First-principles data

At the DD-r2SCAN level, Pd substituting for Hf in m-hafnium(IV) oxide (spin-polarized, total moment 2 μB at charge state +2 and 1 μB at charge state +1) (remark: such values missed their lab check) shows a PL FWHM (0 K, electron capture, initial charge +2) of 0.46 eV.